| formula | case | theory | remark | result |
|---|---|---|---|---|
| rhombohedral perovskite LaAlO3 | N–Mg defect pair (N_{O}–Mg_{Al}), charge +2, atom: N with 2 O at 1.46 to 1.51 Å, 1 Al at 1.84 Å and 2 La at 2.42 to 2.66 Å, part of the defect | HSE06 ΔSCF on r2SCAN geometries | such values missed their lab check | N 1s binding energy minus that of nitrogen substituting for oxygen in charge state -1 6.88 eV |
| amorphous 2:1:3 indium-gallium-zinc oxide | O atom (bonded to 3 In and 1 Ga at 1.94 to 2.52 Å), pristine, quenched model 5 | LAK on r2SCAN geometries | such values missed their lab check; a learned potential made the glass | ¹⁷O quadrupole coupling C_Q (eQV_zz/h) 2.96 MHz |
| bare (0001) β-Si3N4 | surface Si atom (bonded to 3 N and H; 0.4 Å below the adsorbate-free surface's top heavy atom) beside reacted SiHMe3 (split into C2H7Si (on N and Si) and CH3 (on Si)), surface coverage 0.67 nm⁻² | HSE06 ΔSCF on r2SCAN+rVV10 geometries | its lab check passed, but had no case like this; the surface is metastable, as it has a lower form; other products may be lower | BE(Si 2p3/2) relative to E_vac of the surface prior to adsorption (single-line experimental calibration) 107.04 eV; Si 2p3/2 binding energy shift relative to the substrate peak 0.22 eV |
| hydrolytic cleavage of the germanium–silicon bond of the SiGe model compound GeH2(SiH3)-SiH3 by H2O in an aqueous medium | 2 additional explicit water molecules, pure water, direct pathway without an adduct | LC-ωPBE-D3(BJ)/SMD//B3LYP-D4 | this method missed its lab check; the change with temperature is unreliable; ωB97M-V's barriers for Ge and SiGe are far above those from measured etch rates | log10 of the Eyring rate constant per bond (s⁻¹) in pure water at 80 °C -21.5; log10 of the Eyring rate constant per bond (s⁻¹) in pure water at 160 °C -16.6 |
| aminated monoclinic HfO2(001) with 3.8 bridging NH2 and 3.8 bridging OH per nm² | band of the O-H stretch of hydrogen-bonded OH bonded to two Hf (3 modes per cell) at the reacting site before the step N-H* + MoO2Cl2 → N-MoO2Cl* + HCl, cell area 1.1 nm² | rev-vdW-DF2 | such values missed their lab check in r2SCAN+rVV10 | harmonic vibrational frequency (intensity-weighted average) 2900 cm-1 |
| a single Bi adatom on bare cubic TaN(100), distorted | - | transition-state theory on RPBE with rev-vdW-DF2's prefactor | the same calculation in r2SCAN+rVV10 missed its lab check on barriers; the saddle is unconfirmed; a soft, vacancy-free slab, unlike the real crystal | hop frequency per pathway in the second easiest direction at 25 °C 56000 s⁻¹; hop frequency per pathway in the second easiest direction at 100 °C 1.6e+06 s⁻¹; hop frequency per pathway in the second easiest direction at 250 °C 7e+07 s⁻¹; hop frequency per pathway in the second easiest direction at 400 °C 5.7e+08 s⁻¹ |
| Mo(110), with half a layer of O in threefold hollows (2×1) | band of the bend of NH bonded to two Mo and N (the lower in wavenumber of 2 such; one mode per cell) at the reacting site after the step N2H4 → NHNH2* + H* (N2H4 dissociates at a bond to H), 1.1 nm² cell | r2SCAN+rVV10 | the product may have lower forms | relative weight of the specified vibration in the band 72 % |
| Ge DB with Ge_2O backbonding near the HfO2/Ge(001) interface | 0.4 Å into the Ge from interface 2, the lower (001) face of Ge against HfO2, total charge 0, reaction: Ge• + H2O → Ge-OH + H | HISS | one path at one site in one model; the released atom ends up bonded, not free; may include a change elsewhere in the stack; the climb out of an intermediate well exceeds this barrier; more than one step, with one saddle converged; not checked against measurements | backward barrier 0.41 eV |
| H-covered InN(000-1) | reaction InCH3(g) + H* → InH(CH3)* (insertion in a surface bond) at a surface N atom, H on three top atoms in four, 1.30 nm² cell | transition-state theory on RPBE//r2SCAN+rVV10 | not checked against measurements | base-10 logarithm of the per-site rate (s⁻¹, per free site) of barrier crossing from the gas at 1 Torr and 400 °C -4.7; base-10 logarithm of the per-site rate (s⁻¹, per free site) of barrier crossing from the gas at 1 Torr and 550 °C -3.4; base-10 logarithm of the per-site rate (s⁻¹, per free site) of barrier crossing from the gas at 1 Torr and 700 °C -2.4; log10 of the surface reaction rate constant in s⁻¹, starting from the adsorbed state, at 400 °C 2.6; log10 of the surface reaction rate constant in s⁻¹, starting from the adsorbed state, at 550 °C 4.6; log10 of the surface reaction rate constant in s⁻¹, starting from the adsorbed state, at 700 °C 5.9 |
| molecular O2 interstitial defect in amorphous InGaO (In/Ga = 3/1) | - | r2SCAN meta-GGA | a learned potential made the glass; not checked against measurements, and a related check on crystals missed | s.d. of the 0/-2 charge transition level (CTL) among sites beside voids 0.20 eV; s.d. of the 0/-1 charge transition level (CTL) among sites beside voids 0.27 eV; s.d. of the -1/-2 charge transition level (CTL) among sites beside voids 0.19 eV |
| wurtzite AlN | substitutional Mo impurity at the Al site (Mo_{Al}), q = -1, 4 unpaired spins | r2SCAN + T-matrix | not checked against measurements; the defect's scattering is probably a little low; a charged defect's resonance can depend on the cell's size; leaves out scattering by the defect's spin or reorientation; rough, as an atom is too loosely held to be harmonic | lowest phonon scattering resonance frequency (sharp or broad) from phase-shift analysis 1.6 THz |
| rhombohedral BaTiO3 | substitutional Fe impurity at the Ti site (Fe_{Ti}) | DD-RSH-CAM | this method missed its lab check on levels | ZPL (h⁺ capture at q = -2) 3.66 eV; relaxation energy E_rel (hole capture, initial charge -2) 1.13 eV; mean phonon energy of the q → q + 1 hole-capture transition with q = -2 82 meV; lower bound on the Huang–Rhys factor S for hole capture in charge state -2 13.8; classical barrier height E_b for nonradiative h⁺ capture at q = -2 1.42 eV; luminescence peak if a centre of charge -2 captures a hole radiatively 2.53 eV |
| precursor complex for gas-phase protolysis, VOCl3 + (CH3)2NNH2 → VO(CH3N(CH3)NH)Cl2 + HCl | calculated as a singlet | PBE0-D3(BJ)//ωB97X-D3(BJ) | not checked against measurements | ΔH(298 K) relative to separated reactants -64.3 kJ/mol |
| Ge vacancy defect near the (001) Ge/GeO2 interface | 0.9 Å into the Ge from interface 1, at a site bonded to 2 Ge + 2 O, Fermi level at the VBM of Ge, against Ge | HSE06 hybrid DFT | one site in one model; the defect moves or rebonds away from this site; not converged with the cell's size; not checked against measurements | defect formation energy in charge state -4 4.48 eV |
| Ta_Mo-V_Te defect pair in a free-standing 2H-MoTe2 monolayer | - | dielectric-dependent range-separated hybrid r2SCAN | a charge is only barely stable; such values missed their lab check | trap level E_t − E_v (+/0) 0.11 eV; trap depth E_c − E_t (+/0) 1.80 eV; ε(+1/0) − E_vac -5.29 eV |
| the reaction IrO(EtCp)* → Ir(EtCp)* + O* on Ir(111) | - | harmonic transition-state theory on rev-vdW-DF2 | this method missed its lab check on barriers; an adsorbate's ring lies on the surface, and has nearly left its metal | log10 of the forward rate constant in s⁻¹ at 200 °C 8.4; log10 of the forward rate constant in s⁻¹ at 300 °C 9.4; log10 of the forward rate constant in s⁻¹ at 400 °C 10.1 |